Simulation summary

formula & space group & system & method & remark & result & measured \\
\hline
TiTaNbC$_{3}$ & No. 107 & (110) surface, slab thickness = 6.7 Å & LDA & - & work function φ 3.75 eV & - \\
Li$_{2}$Pt & No. 191 & (11$\bar{2}$0) surface, slab thickness = 6.3 Å & PBEsol & - & calculated E$_{gap}$ 0.00 eV & - \\
cubic InP & No. 216 & (110) surface, slab thickness = 10.5 Å & LAK & - & electron affinity χ 3.92 eV & electron affinity = 4.38 eV (single crystal, (110) face, photoelectric threshold minus gap) \\
TiGe$_{2}$O$_{6}$ & No. 5 & - & HSEsol & - & calculated smallest valence-to-conduction band gap at the same k-point 6.024 eV & - \\
ordered Mg$_{0.5}$Zn$_{0.5}$Se & No. 156 & point defect Cu$_{\mathrm{Zn}}$, substitution level 1/9 & PET-OMat-S (machine-learned potential) & - & substitution energy 1.29 eV & - \\
Bi2SSeTe & R3m & sheet, 2 layers & LDA & doubtful & electron affinity χ 4.78 eV & - \\
ZrNiGeSi & No. 6 & point defect Sb$_{\mathrm{Si}}$ (4-fold site), 12.5% Sb doping & PBE & - & density of states within about 0.4 eV of the Fermi energy 0.524 states/eV per atom & - \\
Al2AsSb & P1 & neutral Al vacancy (site 1 of 6), 24-atom cell, from the pure elements & RPBE+D3 & doubtful: it includes the strain energy of another functional's geometry & E$_{f}$ 2.72 eV & - \\
ZrSn$_{2}$S$_{6}$ & - & atomically thin sheet & r2SCAN & - & electron affinity χ 5.64 eV & - \\
In2AlP2Sb & P3m1 & neutral Sb-on-P antisite (site 4 of 4), 36-atom cell & PBEsol & - & mean radial displacement of the defect's first coordination shell (positive outward) 0.195 Å; maximum change in position of a host atom 0.203 Å & - \\
Rb2Pd3Se4 & Fddd & - & revPBE & doubtful: it includes the strain energy of another functional's geometry & E$_{f}$ -0.74 eV/atom & - \\
Ba2NaOsO6 & Fm-3m & neutral H interstitial, 30-atom cell & PBE & doubtful & density of states within about 0.4 eV of the Fermi energy 0.403 states/eV per atom; spin polarisation of the electronic states near the Fermi level 60.57 %; net spin magnetic moment per cell 3.809 μ_B & - \\